formula & space group & system & method & remark & result \\
\hline
Na$_2$Ba$_2$UO$_2$S$_4$ & No. 2 & neutral vacancy on the barium sublattice, calculated in a cell of 44 atoms & PBEsol & - & maximum displacement of a host atom from its unrelaxed position 1.007 Å \\
Ni2Mo3O8 & P63mc & Fe substituting for Ni (4-fold site), 1 in 4 & PBEsol+DMFT & doubtful: a label or description may not fit the structure that was computed & largest lasting magnetic moment of any d shell in the paramagnetic regime 4.693 Bohr magnetons; maximum short-time (τ = 0) d-shell moment 4.724 Bohr magnetons \\
Cd$_6$S$_2$Se$_3$Te & No. 157 & (10$\bar{1}$0) slab, 19.3 Å thick film & TM & - & VBM depth below vacuum 5.7 eV \\
Ag3PSe4 & Pmn21 & Pd substituting for P, 1 in 4 & PBEsol & - & ΔE$_{sub}$ 1.0 eV \\
CaMgZn$_2$Al & No. 119 & (1 0 0) slab, 10.5 Å thick film & r2SCAN & - & workfunction 3.6 eV \\
BaNiSnGe$_2$ & No. 107 & (1 0 0) slab, 6.9 Å thick film & BEEF-vdW & - & workfunction 3.7 eV \\
RbZnP & No. 187 & - & MACE-MPA-0 (machine-learned potential) & - & formation energy from the elements -0.4 eV atom⁻¹ \\
AuZn5 & P21/m & (100) surface, 7.7 Å film & vdW-DF3-opt2 & - & electronic DOS in a window of about ±0.2 eV centered on the Fermi energy 0.363 states/eV per atom \\
Ga$_4$Al$_3$InAs$_4$Sb$_4$ & No. 8 & - & r2SCAN & - & formation energy from the elements -0.1 eV atom⁻¹ \\
FeAu$_4$ & No. 139 & - & PBEsol & - & volume 16 Å3/atom \\
Cu8Sn & I4/mmm & (110) surface, 11.0 Å film & r2SCAN & - & E$_{surf}$ 1.8 J/m^2 \\
ScZnIn$_2$ & No. 63 & (0 0 1) slab, 5.0 Å thick film & HSE06 & - & workfunction 3.8 eV \\